r2SCAN run on ordered Hg0.2Zn0.8Te(100) slab [Imm2, #44], 6.5 Å thick film finished: surface energy per unit area = 0.30 J/m²
rVV10 run on Pt3S4Te2 [C2/m], neutral S vacancy, 27-atom cell finished: density of states within about 0.4 eV of the Fermi energy = 0.305 states/eV per atom
PBEsol run on SrAu5Zn, (100) film, about 11 Å thick, with Pd for the outermost Au (remark: doubtful) finished: density of states within about 0.2 eV of the Fermi energy = 0.382 states/eV per atom
HSE06 run on La6CuSe5 [C2/m], neutral Se vacancy (site 3 of 3), 36-atom cell, from the pure elements (remark: doubtful: it includes the strain energy of another functional's geometry) finished: defect formation enthalpy ΔH_f = 4.94 eV
PBEsol run on Fe4Ni3(11-20) slab [R3m, #160], 6.2 Å thick film finished: work function φ = 4.35 eV
mBEEF run on LaAs5 [P21/m], neutral La vacancy, 36-atom cell, As-rich (remark: doubtful: it includes the strain energy of another functional's geometry) finished: defect formation enthalpy ΔH_f = 1.41 eV
HSEsol run on MnAl6 [Cmcm], Au substituting for Al (site 1 of 3), 1 in 24 finished: density of states within about 0.4 eV of the Fermi energy = 0.247 states/eV per atom
r2SCAN+rVV10 run on Ag2PdO2 [C2/m] (remark: doubtful: it includes the strain energy of another functional's geometry) finished: E_f = -0.32 eV per atom
r2SCAN+rVV10 run on Fe3S4Tl2 [C2/m, #12], neutral iron vacancy (V_Fe) (site 1 of 2), relative to the pure elements, supercell of 36 atoms (remark: doubtful: it includes the strain energy of another functional's geometry) finished: defect formation enthalpy ΔH_f = -4.95 eV
SevenNet-l3i5 (machine-learned potential) run on Br5Cs2Fe2I [Cm, #8] finished: E_f = -1.07 eV per atom
PBEsol+SOC run on Ni3Rh [Pm-3m, #221] finished: net magnetization = 0.62 Bohr magnetons per atom
PBEsol run on BiGaSe3(001) slab [P21/m, #11], 20.0 Å thick film finished: ionization potential (IP) = 4.37 eV
SevenNet-l3i5 (machine-learned potential) run on AuMn2Zr3 [P4/mmm, #123] finished: lowest zone-centre optic mode frequency (negative when imaginary) = 47.30 cm⁻¹
MACE-MPA-0 (machine-learned potential) run on CrPd3Au [C2/c], (001) surface, 9.0 Å film (remark: not the ground state) finished: surface energy per unit area = 1.23 J/m²
r2SCAN run on Y2Cu2Ga [Cmmm], (110) surface, 7.7 Å film finished: surface energy per unit area = 1.42 J/m²
r2SCAN+rVV10 run on TiAl3-type Ni3Ta(100) slab, 7.2 Å thick film finished: density of states within about 0.2 eV of the Fermi energy = 0.953 states/eV per atom